Crystal & Space group & System & Method & Remark & Result \\
\hline
amorphous Ga-Zn-O with Ga:Zn = 2:1 & - & O atom (neighbours Ga at 1.79 Å (which has 4 O), Zn at 1.89 Å (4 O), Zn at 1.98 Å (4 O)), melt-quench model no. 7, without defects, 1 eV smearing, energy calibration from the experimental ZnO peak position & LAK with a full core hole on r2SCAN geometries & not checked against measurements; a learned potential made the glass & oxygen K-edge photoabsorption cross section at peak 1 of 3 0.90 Mb; absolute height of the 2nd of 3 peaks in the oxygen K-edge absorption spectrum 0.99 Mb; absolute height of the 3rd of 3 oxygen K-edge absorption peaks 0.41 Mb \\
amorphous Ga-Zn oxide (Ga:Zn = 1:2) & - & Zn atom (bonded to 4 O; 2.89 Å from the defect) at an O vacancy with one H 3.8 Å away (charge -1; as H on metal; the missing O was bonded to 2 Ga and 1 Zn; the metals nearest to the vacant site are Zn at 1.7 Å, Ga at 1.8 Å, Zn at 2.1 Å, Zn at 2.4 Å and Zn at 2.8 Å) & LAK on r2SCAN geometries & such values missed their lab check; a learned potential made the glass; metals trap two of the electrons, and in HSE06 such forms are almost never as stable as charge +1 & zinc-67 quadrupolar coupling C_Q 24.7 MHz \\
HfZrO4 (hafnium zirconate) & Pc & strontium-vacancy pair (Sr_Hf–V_O), polar o-phase, (001) planes stacked Hf/Zr/Hf/Zr, q = 0, O site with 2 × d(Hf–O) of 2.04–2.13 Å and 1 × d(Zr–O) of 2.17 Å & DFT (r2SCAN) & - & atoms-in-molecules (AIM) charge of one oxygen atom 4.8 Å from the defect's center -1.33 e; atoms-in-molecules (AIM) charge of one zirconium atom 5.2 Å from the defect's center 2.67 e \\
amorphous indium gallium zinc oxide with an atomic ratio of In:Ga:Zn = 2:1:3 & - & O atom (neighbours Ga at 1.91 Å (which has 4 O), Zn at 1.96 Å (4 O), Zn at 2.04 Å (4 O), Zn at 2.07 Å (4 O); 2.21 Å from the defect) at an O vacancy (charge +2; the missing O was bonded to 2 Ga and 2 Zn; nearest metals Ga at 2.1 Å, Zn at 2.2 Å, Zn at 2.4 Å, Ga at 2.4 Å and Zn at 3.2 Å) & r2SCAN with half a core hole & such values missed their lab check; a learned potential made the glass & defect-induced shift of the same atom's O K-edge onset 0.16 eV; ΔE_centroid (O K-edge XAS, relative to the same atom without the defect) 0.11 eV \\
a single Al adatom on monolayer 1T-SnS2 & - & - & HSE06+D3(BJ)//r2SCAN+rVV10 & the same calculation in r2SCAN+rVV10 missed its lab check on metal adatoms; the program warned about an electronic state; may depend on the cell and k-mesh & E_ads (vs. isolated atom, negative = bound) -3.605 eV \\
Zn-Zr co-doped h-BN-like AlN (8.33% Zn, 8.33% Zr of cation sites), constrained to be planar & - & in-plane lattice fixed to that of wurtzite (0001) at +3% biaxial strain, one Al40Zn4Zr4N48 special quasirandom structure & r2SCAN+rVV10 & - & effective CN of N 4.0; average bond length of N 1.919 Å \\
reaction NH3* → NH2* + H* on Ru/Si-terminated CsCl-type RuSi(110) precovered with 6.2 N per nm² & - & slab cell with a surface area of 0.97 nm² & harmonic transition-state theory on RPBE//rev-vdW-DF2 & the surface itself rearranges & log₁₀ of the forward rate constant kf (s⁻¹) at 200 °C -0.1; log₁₀ of the forward rate constant kf (s⁻¹) at 300 °C 2.2; log₁₀ of the forward rate constant kf (s⁻¹) at 400 °C 3.9 \\
Si4O5N2 on (001) silicon & - & Si atom (bonded to 1 O at 1.62 Å, 1 F at 1.66 Å and 2 Si at 2.31 to 2.35 Å; bonded to the added F; 1.1 Å into the Si from the interface) at a regular Si-Si bond with added F (charge +1; 0.9 Å into the Si from the interface) in a stack & HSE06 ΔSCF & atoms' shifts narrowly missed their lab check; one small model of the interface; the frozen core made Si's shifts 12% too large in test molecules & ΔBE(Si 2p) vs. the interior mean of defect-free Si 2.55 eV \\
perovskite SrZrO3 with 2 Ta for Zr and 1 Sr vacancy in 8 formula units & - & lowest arrangement found, stress-free, space group P1, pseudocubic axes a ≤ b ≤ c & DFT (LDA) & not checked against measurements & a-axis lattice constant 4.015 Å; length of lattice vector b 4.021 Å; cell length c 4.038 Å; volume per formula unit 65.19 Å3; average inter-octahedral bond angle at the shared anions 157.8 degrees; largest cell-angle deviation Δθ_max from 90° 0.2 degrees \\
a Si vacancy near the interface of SiO2 on 4H-SiC(1-100) & - & 5.5 Å into the 4H-SiC from interface 1, at a site bonded to 4 C & hybrid DFT (HSE06) & one site in one model & net spin polarization N↑ − N↓ in charge state -1 3 μ_B; shortest C–C internuclear distance across the vacancy with defect charge q = -1 3.27 Å; max. Hirshfeld spin per atom (C, q = -1) 0.49 μ_B \\
a-As2Se3 & - & reaction As-Se + NH3 → As-NH2 + H-Se of one molecule with one As-Se bond, a single typical 2.41 Å bond between the attacked As (bound to 3 Se) and the leaving Se (bound to 2 As, bond angle 94°) & transition-state theory on r2SCAN+rVV10 & not checked against measurements; a learned potential made the glass; other bonds change too; includes the molecule's move from another atom, where it may react more easily; a higher saddle may lie on the way; no tunnelling or back reaction & lg A at 25 °C (prefactor A in s⁻¹, incl. ZPVE contribution) 15.9; log10(k/s⁻¹) at 400 °C, with the molecule already next to the bond 0.6; lg A at 400 °C (prefactor A in s⁻¹, incl. ZPVE contribution) 14.6; log10(k/s⁻¹) at 900 °C, with the molecule already next to the bond 6.3; lg A at 900 °C (prefactor A in s⁻¹, incl. ZPVE contribution) 14.3 \\
AlN(0001), with three F for every four top Al atoms & - & recoil ejection of AlF from the surface, kick along the outward normal to the group AlF as a whole, which has 3 Al-N bonds to the surface and whose Al lies 1.67 Å below the highest atom, 1.00 nm² cell at 0 K & r2SCAN molecular dynamics & not checked against measurements & estimated outward kinetic energy Ek retained by AlF after ejection by a recoil of 13.59 eV 0.73 eV \\
OH-terminated m-ZrO2(-111) (4.5 bridging OH nm⁻²) & - & Cl atom (in Cl4Ta; bonded to Ta) of the adsorbed product of the step O-H* + TaCl5 → O-TaCl4* + HCl, at a coverage of 0.75/nm² & PBEsol ΔSCF on r2SCAN+rVV10 geometries & not checked against measurements; the product may have lower forms & Cl 2p3/2 CLS relative to gas-phase TaCl5 (Cl bonded to Ta, averaged over 5 atoms) -2.81 eV \\
process Hf(NH)F2(a) → Hf(HF)NF(a) at the Hf/N-terminated HfN(100) surface & - & - & r2SCAN+rVV10//rev-vdW-DF2 & the same calculation in rev-vdW-DF2 missed its lab check; probably too high; no saddle, and the path may rise further & activation energy along the proposed path, from the adsorbed reactant 2.70 eV \\
W(CH3)F5 + Al(CH3)3 → W(CH3)2F4 + Al(CH3)2F ligand-exchange transition state in the gas phase & - & elementary reaction 2 of 2 in the spin-singlet route & ωB97X-V & - & absolute frequency of the imaginary mode 54 cm^-1; Hirshfeld charge of the first reactant fragment -0.22 e \\
the first transition state in the aqueous cleavage of the Si-Si bond of Si(OH)3-Si(SiH3)(GeH3)2 (a cluster model of SiGe) by F⁻ & - & 3 further explicit waters, etchant at 1 mol/L, associative path; at this point: Si-F forms & ωB97M-V/SMD//B3LYP-D4 & - & Si-Si Wiberg bond order (bond to the leaving group) 0.84; IAO atomic charge at the Si centre 1.59 e; net atomic charge of the leaving Si from IAO population analysis -0.18 e; Wiberg bond index of the forming Si–F bond 0.20 \\
dissociation of adsorbed CO2 into adsorbed CO and O on O-precovered Ir(211) (9.1 O atoms per nm²) & - & slab cell with a surface area of 1.09 nm² & rev-vdW-DF2 & this method missed its lab check on clean surfaces' barriers; the layer rearranges into a higher form than its reference, and a lower one may exist; the layer has a lower arrangement that the search missed; the search may have missed a lower arrangement of the layer & reverse barrier referenced to the products adsorbed separately 0.84 eV \\
MoS2 (moly disulfide) & - & struck Mo lattice atom, 2H polytype, coordinated by 6 S, 150-atom supercell, T = 0 K, r2SCAN+rVV10 lattice parameters, recoil direction about 3° from [0001] and 48° from the direction to a bonded neighbor, impact parameter 0.2 Å with the S atom 4.7 Å ahead, single trajectory at a recoil energy of 15.7 eV & r2SCAN molecular dynamics & - & E_kin of the PKA at 70.31 fs 2.80 eV; E_kin of the PKA at 101.7 fs 0.41 eV; E_kin of the PKA at 152.68 fs 0.41 eV; E_kin of the PKA at 226.99 fs 0.09 eV; E_kin of the PKA at 343.77 fs 0.05 eV \\
bare Ru(0001) & - & one impact of a neutral 35 eV Ar atom, incident along the normal, aimed at a point 0.1 Å from the highest Ru atom, on a line that passes 0.10 Å from Ru at the top and 1.48 Å from Ru 2.0 Å below the top, slab at 0 K, depths below the host's highest atom, negative above it & r2SCAN molecular dynamics & one trajectory, not a mean & E_kin of the projectile at 34.6 fs 8.05 eV; E_kin of the projectile at 44.6 fs 9.23 eV; E_kin of the projectile at 54.3 fs 9.47 eV; E_kin of the projectile at 63.9 fs 9.49 eV \\
wurtzite AlN(0001) capacitor with Ru(0001) electrodes under short-circuit boundary conditions & - & 8 cation planes thick, hcp Ru strained to fit the film, abrupt single-domain model, with 1/3 N removed for each outermost cation at its top interface, polarized toward the top interface & r2SCAN+rVV10 & not checked against measurements; includes any change in the interface's reconstruction & energy change from the stoichiometric interface (relative to N2 at 0 K, uncorrected) 3.45 eV per N removed \\
decomposition of surface-bound MoO2Br2 to surface-bound MoOBr2 and O on Mo(110) with 10.7 coadsorbed CO per nm² & - & slab cell with a surface area of 1.12 nm² & harmonic transition-state theory on RPBE//rev-vdW-DF2 & it may split as it lands; the saddle has no imaginary mode on a rigid slab; may be too fast, as any rise to the separated fragments isn't counted; further bonds break past the saddle; the reactant is unbound in this method, so this means little & log₁₀ of the forward rate constant kf (s⁻¹) at 200 °C 5.2; log₁₀ of the forward rate constant kf (s⁻¹) at 300 °C 6.4; log₁₀ of the forward rate constant kf (s⁻¹) at 400 °C 7.2 \\
amorphous In-Zn oxide (In:Zn = 1:1) & - & metal with a share of the trapped electrons at an O vacancy (charge 0) & r2SCAN ΔSCF & not checked against measurements; a learned potential made the glass; some sites may ionize in a larger cell; some sites include a lasting rearrangement of the glass & average Zn 2p chemical shift at 10 zinc sites from the mean zinc binding energy in the defect-free film 0.20 eV; lowest Zn 2p chemical shift from the mean zinc binding energy in the defect-free film (10 sites where the atom is zinc) -0.09 eV; Zn 2p binding energy minus its mean over Zn atoms in the defect-free film, highest of 10 sites where the atom in question is Zn 0.46 eV; 1σ of the Zn 2p CLS (N = 10 sites with Zn as that atom) 0.19 eV \\
Pca2_1 HfO2 (010) slab in vacuum (6 cation layers) & - & polar axis c, 2×1 cell, bare, doped with 1 Ti for Hf per 53 Å² cell, dopants in the second cation layer at the face with the higher vacuum level before doping & one-shot HSE06 on r2SCAN+rVV10 orbitals and geometries & the same calculation in r2SCAN+rVV10 missed its lab check & segregation energy relative to the slab center (negative = favorable) -0.400 eV per Ti \\
Si2=N• dangling bond near the Si3N4/Si(001) interface & - & distance from interface 2 into the amorphous Si3N4: 3.3 Å & HISS & one site in one model; one charge is only metastable; the same calculation in HSE06 missed its lab check & thermodynamic charge-state transition energy (+1/0) from the top of the silicon valence band -0.64 eV; thermodynamic charge-state transition energy (0/-1) from the top of the silicon valence band -0.10 eV \\
GaN (gallium mononitride) & - & rhenium atom occupying a gallium lattice site (Re_Ga), charge +2, spin 1, about C3v symmetry, nucleus: Ga with 4 N at 1.92 to 2.04 Å, 3.21 Å from the atom with the most spin, mean of 3 alike & hybrid DFT (HSE06) & - & ⁶⁹Ga quadrupole coupling constant 31.5 MHz; quadrupole asymmetry parameter 0.28; Voronoi spin population of the atom 0.014 electrons; PAW-sphere s spin population of the atom 0.005 electrons; integrated p spin density inside the atomic PAW sphere 0.010 electrons; Nd↑ − Nd↓ in the atom's PAW sphere 0.002 electrons \\
amorphous In-Zn-O with In:Zn = 2:1 & - & O atom (of a hydroxyl; neighbours In at 2.23 Å (which has 5 O), In at 2.25 Å (5 O), In at 2.29 Å (6 O); H at 0.993 Å; 0.99 Å from the defect) at interstitial H (charge +1; as a hydroxyl; nearest metals Zn at 2.3 Å, In at 2.6 Å, In at 2.7 Å, In at 2.8 Å and In at 3.0 Å), smeared by 1 eV, energy axis anchored to the peak position measured for ZnO & r2SCAN with half a core hole & such values missed their lab check; a learned potential made the glass & oxygen K-edge photoabsorption onset (defined by σ reaching 0.25 Mb) 533.23 eV; centroid energy of the O K-edge absorption spectrum between 528 and 548 eV 540.04 eV; photon energy of the 1st of 2 absorption maxima at the oxygen K edge 534.8 eV; O K-edge absorption peak energy (2nd of 2 peaks) 541.0 eV \\
gaseous In(OEt) & - & name: ethoxoindium & G0W0@ωB97X-D3(BJ)//ωB97X-D3(BJ) & not checked against measurements & BE of occupied level 2 (levels counted from the highest, degeneracies grouped) 9.3 eV; BE of occupied level 3 (levels counted from the highest, degeneracies grouped) 10.5 eV; BE of occupied level 4 (levels counted from the highest, degeneracies grouped) 13.1 eV; BE of occupied level 5 (levels counted from the highest, degeneracies grouped) 14.2 eV; BE of occupied level 6 (levels counted from the highest, degeneracies grouped) 15.0 eV; BE of occupied level 7 (levels counted from the highest, degeneracies grouped) 15.7 eV \\
4H-SiC(0001), with one H on each top Si atom & - & etch step (*C)2SiF2 + HF(g) + H2O(g) → (*C)SiF3 + *CH + H2O(g) (HF breaking the Si-C back bond, with H2O as the proton's relay; once the site has reacted with 1 HF), 0.98 nm² cell & RPBE//r2SCAN+rVV10 & not checked against measurements; on the hexagonally stacked one of this polytype's two terraces; other bonds change too & energy of reaction for infinitely separated reactants and products -0.27 eV; relative energy of the adsorbed product state (separated reactants = 0) -0.23 eV \\
NbSi2 & P6222 & C40 structure, in shear on (0001) along [-12-10], other stresses relaxed & DFT (r2SCAN) & - & shear-induced dilatation at 21% shear strain 1.0 %; shear-induced dilatation at 21.4% shear strain 1.1 %; shear-induced dilatation at 21.9% shear strain 1.1 %; shear-induced dilatation at 22.3% shear strain 1.2 %; shear-induced dilatation at 22.8% shear strain 1.2 %; shear-induced dilatation at 24.5% shear strain 2.1 % \\
one P atom on free-standing pristine monolayer 1H-MoS2 & - & - & r2SCAN+rVV10 & the atom probably desorbs more easily than it passes & ΔZPE of the barrier for passing through the sheet, from the landing site 0.03 eV \\
H interstitial in amorphous In-Ga-Zn-O (In:Ga:Zn = 1:4:1) & - & - & HSE06 (relaxed in HSE06) + transition-state theory with r2SCAN prefactors & a learned potential made the glass; the activation energy is too high, to judge by measurements & standard deviation among samples of the activation energy of the defect diffusivity D, charge +1, 100 to 400 °C 0.13 eV \\
WC (tungsten monocarbide) & P-6m2 & rhodium diffusion via vacancies, substitutional on the C site, paired with V_C & RPBE on r2SCAN geometries & not checked against measurements; an upper bound; activation energies built on it missed their lab check & migration energy in the (001) plane 3.57 eV; upper bound on the migration barrier for three-dimensional diffusion 4.77 eV; highest saddle-point energy for solute jumps, relative to the most stable solute–vacancy pair 1.16 eV \\